Computed values

rev-vdW-DF2 predicts that the band of the rock of NH2 bonded to Si (4 modes per cell) at the reacting site before the step N-H* + MoO2Cl2 → N-MoO2Cl* + HCl on Si(100)-(2×1) surface made up of H–Si–Si–NH2 dimers with all NH2 groups on one side of the row (computational cell 1.2 nm² in area) (remark: not checked against measurements) has an I_IR per cell (E ⊥ surface) of 0.7 km/mol.
r²SCAN+rVV10 gives the band of the antisymmetric Si-H stretch of SiH2 bonded to I and O (one mode per cell) at the reacting site after the step O-H* + SiH2I2 → O-SiH2I* + HI on α-cristobalite SiO2(101) with 4.9 single silanols per nm² (1.6 nm² cell) (remark: not checked against measurements; the product may have lower forms) an I_IR per cell (E ⊥ surface) of 11 km/mol.